Q: What does r2SCAN+rVV10, against HSE06's band edges give for the H interstitial (H_i) in rhombohedral ordered GaTe0.5Se0.5 (No. 160)?
A: The donor ionisation energy (E_C − E_D) is 0.80 eV, the E_A − E_V is 0.40 eV, the ionisation energy of the defect's deepest level with respect to the closer band edge is 0.40 eV and the E_f(H_i⁺, E_F = E_VBM) is 1.29 eV.

Task: estimate the r2SCAN+rVV10, against HSE06's band edges result for the H interstitial (H_i) in wurtzite carborundum.
Answer: donor ionisation energy (E_C − E_D) 1.38 eV, E_A − E_V 1.78 eV, ionisation energy of the defect's deepest level with respect to the closer band edge 1.38 eV and E_f(H_i⁺, E_F = E_VBM) 1.39 eV

Task: estimate the r2SCAN+rVV10, against HSE06's band edges result for interstitial H in Mg5Bi2Te2 (P42/nmc).
Answer: donor ionisation energy (E_C − E_D) 0.94 eV, E_A − E_V 0.27 eV, ionisation energy of the defect's deepest level with respect to the closer band edge 0.27 eV and E_f(H_i⁺, E_F = E_VBM) 1.24 eV

Q: What does r2SCAN, against HSE06's band edges give for a vacant O site (VO) in tetragonal Mg2PtO4 (No. 122)?
A: The donor ionisation energy (E_C − E_D) is 2.44 eV and the ionisation energy of the defect's deepest level with respect to the closer band edge is 1.36 eV.

Task: estimate the a hydrogen-like model (on r2SCAN's band mass) result for the H interstitial (H_i) in orthorhombic Hg2CdSeS2 (No. 36) (remark: a hydrogen-like estimate).
Answer: donor ionisation energy (E_C − E_D) 0.00 eV and ionisation energy of the defect's deepest level with respect to the closer band edge 0.00 eV

Task: estimate the r2SCAN, against HSE06's band edges result for a Ni-for-Cu substitution (NiCu) in tetragonal LiCuBeSnS4 (No. 82).
Answer: donor ionisation energy (E_C − E_D) 1.63 eV, E_A − E_V 2.26 eV, ionisation energy of the defect's deepest level with respect to the closer band edge 0.88 eV, acceptor PL peak energy 1.42 eV and classical capture barrier height in the configuration coordinate diagram 2.32 eV

Task: estimate the r2SCAN, against HSE06's band edges result for the Cu interstitial (Cu_i) in orthorhombic silicon(IV) oxide (No. 72).
Answer: donor ionisation energy (E_C − E_D) 1.79 eV, ionisation energy of the defect's deepest level with respect to the closer band edge 1.79 eV and E_A − E_V 5.83 eV

Q: What does r2SCAN, against HSE06's band edges give for the H interstitial (H_i) in orthorhombic BeSiAs2 (No. 33)?
A: The donor ionisation energy (E_C − E_D) is 0.99 eV, the E_A − E_V is 0.56 eV, the ionisation energy of the defect's deepest level with respect to the closer band edge is 0.56 eV and the E_f(H_i⁺) at the VBM referenced to H2(g) is 1.51 eV.

Q: What does r2SCAN, against HSE06's band edges give for the H interstitial (H_i) in hexagonal aluminium antimonide (No. 186)?
A: The donor ionisation energy (E_C − E_D) is 1.14 eV, the ionisation energy of the defect's deepest level with respect to the closer band edge is 0.60 eV, the E_A − E_V is 0.60 eV and the E_f(H_i⁺, E_F = E_VBM) is 1.36 eV.

Q: What does r2SCAN, against HSE06's band edges give for the H interstitial (H_i) in tetragonal dizinc titanate (No. 122)?
A: The donor ionisation energy (E_C − E_D) is 1.17 eV, the ionisation energy of the defect's deepest level with respect to the closer band edge is 1.17 eV and the E_f(H_i⁺) at the VBM referenced to H2(g) is -2.13 eV.

Task: estimate the r2SCAN+rVV10, against HSE06's band edges result for the H interstitial (H_i) in orthorhombic Ge3TeSe2 (No. 62).
Answer: donor ionisation energy (E_C − E_D) 0.39 eV, E_A − E_V 0.36 eV, ionisation energy of the defect's deepest level with respect to the closer band edge 0.36 eV and E_f(H_i⁺, E_F = E_VBM) 1.08 eV

Q: What does r2SCAN, against HSE06's band edges give for interstitial Cl in RaSi5PN9 (Cc)?
A: The donor ionisation energy (E_C − E_D) is 2.80 eV, the ionisation energy of the defect's deepest level with respect to the closer band edge is 2.54 eV and the E_A − E_V is 2.54 eV.

Task: estimate the r2SCAN+rVV10, against HSE06's band edges result for interstitial H in CdAl2SiAs4 (I-42m).
Answer: donor ionisation energy (E_C − E_D) 0.98 eV, E_A − E_V 1.12 eV, ionisation energy of the defect's deepest level with respect to the closer band edge 0.98 eV and E_f(H_i⁺, E_F = E_VBM) 0.80 eV

Task: estimate the r2SCAN, against HSE06's band edges result for a vacant O site (VO) in eulytite (bismuth orthosilicate).
Answer: donor ionisation energy (E_C − E_D) 2.91 eV, E_A − E_V 4.23 eV and ionisation energy of the defect's deepest level with respect to the closer band edge 2.42 eV

Task: estimate the r2SCAN, against HSE06's band edges result for the H interstitial (H_i) in beta-lithium orthophosphate.
Answer: donor ionisation energy (E_C − E_D) 3.12 eV, E_A − E_V 4.89 eV, ionisation energy of the defect's deepest level with respect to the closer band edge 3.12 eV and E_f(H_i⁺) at the VBM referenced to H2(g) -1.62 eV

Task: estimate the r2SCAN, against HSE06's band edges result for the H interstitial (H_i) in orthorhombic silver monoiodide (No. 62) (remark: relaxed again to a c axis 14% longer than its try's).
Answer: donor ionisation energy (E_C − E_D) 1.07 eV, E_A − E_V 1.32 eV, ionisation energy of the defect's deepest level with respect to the closer band edge 1.07 eV and E_f(H_i⁺, E_F = E_VBM) 0.90 eV

Q: What does r2SCAN, against HSE06's band edges give for the H interstitial (H_i) in tetragonal CuBe2GaTe4 (No. 121)?
A: The donor ionisation energy (E_C − E_D) is 1.07 eV, the E_A − E_V is 0.55 eV, the ionisation energy of the defect's deepest level with respect to the closer band edge is 0.55 eV and the E_f(H_i⁺, E_F = E_VBM) is 1.51 eV.

Task: estimate the r2SCAN, against HSE06's band edges result for the H interstitial (H_i) in rhombohedral Li2CaSn2Te4 (No. 166).
Answer: donor ionisation energy (E_C − E_D) 1.14 eV, E_A − E_V 0.44 eV, ionisation energy of the defect's deepest level with respect to the closer band edge 0.44 eV and E_f(H_i⁺, E_F = E_VBM) 1.47 eV

Task: estimate the r2SCAN+rVV10, against HSE06's band edges result for the H interstitial (H_i) in orthorhombic ordered WSe0.5S1.5 (No. 62).
Answer: donor ionisation energy (E_C − E_D) 0.39 eV, E_A − E_V 1.23 eV, ionisation energy of the defect's deepest level with respect to the closer band edge 0.39 eV and E_f(H_i⁺, E_F = E_VBM) 1.30 eV

Q: What does r2SCAN, against HSE06's band edges give for a Si-for-Ga substitution (SiGa) in rhombohedral GaAlO3 (No. 148)?
A: The donor ionisation energy (E_C − E_D) is 0.04 eV and the ionisation energy of the defect's deepest level with respect to the closer band edge is 0.04 eV.

Q: What does r2SCAN+rVV10, against HSE06's band edges give for interstitial H in Cu2HgAl2Te5 (C2221)?
A: The donor ionisation energy (E_C − E_D) is 1.11 eV, the E_A − E_V is 0.50 eV, the ionisation energy of the defect's deepest level with respect to the closer band edge is 0.50 eV and the E_f(H_i⁺, E_F = E_VBM) is 1.28 eV.

Q: What does r2SCAN, against HSE06's band edges give for the Cl interstitial (Cl_i) in monoclinic MgAl2SiN4 (No. 7)?
A: The donor ionisation energy (E_C − E_D) is 2.58 eV, the E_A − E_V is 3.33 eV and the ionisation energy of the defect's deepest level with respect to the closer band edge is 2.58 eV.

Q: What does r2SCAN, against HSE06's band edges give for the H interstitial (H_i) in tetragonal CuHgBeAlTe4 (No. 82)?
A: The donor ionisation energy (E_C − E_D) is 1.35 eV, the E_A − E_V is 0.40 eV, the ionisation energy of the defect's deepest level with respect to the closer band edge is 0.40 eV and the E_f(H_i⁺, E_F = E_VBM) is 1.38 eV.

Task: estimate the r2SCAN, against HSE06's band edges result for the H interstitial (H_i) in trigonal Hf5CO8 (No. 164).
Answer: donor ionisation energy (E_C − E_D) 0.81 eV, E_A − E_V 1.55 eV, ionisation energy of the defect's deepest level with respect to the closer band edge 0.81 eV and E_f(H_i⁺, E_F = E_VBM) -0.22 eV